Compound  Case  Method  Remark  Result
near-interface oxygen vacancy in a-Al2O3/a-InGaZn4O7  2.6 Å into the amorphous InGaZn4O7 from interface 2, total charge 0, reaction: the O vacancy + H2 → 2 H on its cations  RPBE  one path at one site in one model; not checked against measurements  E_TS relative to neutral site + H2(g) 2.32 eV; energy change from the isolated neutral site and gaseous H2 to the final state 1.23 eV
near-interface oxygen vacancy in a-HfO2/a-SiO2  0.3 Å into the amorphous HfO2 from interface 1, total charge 0, reaction: the O vacancy + H2 → 2 H on its cations  r2SCAN  one path at one site in one model; the H2 is bound to the site; not checked against measurements  E_TS relative to neutral site + H2(g) 0.72 eV; energy change from the isolated neutral site and gaseous H2 to the final state -0.65 eV
regular In-O bond near the boundary between an amorphous SiO2 layer and its amorphous InGaZnO4 underlayer (model 2)  0.4 Å into the amorphous SiO2 from interface 1, total charge 0, reaction: among the atoms of In-O + H2, a step that breaks H-H and forms In-H and O-H  r2SCAN+rVV10  one path at one site in one model; a more direct path may be much lower; not checked against measurements  E_TS relative to neutral site + H2(g) 1.58 eV
near-interface oxygen vacancy in a-HfO2/a-InGaZn4O7  2.7 Å into the amorphous InGaZn4O7 from interface 1, total charge 0, reaction: the O vacancy + H2 → 2 H on its cations  r2SCAN+rVV10  one path at one site in one model; may include a change elsewhere in the stack; a lower spin state wasn't relaxed; not checked against measurements  E_TS relative to neutral site + H2(g) 1.69 eV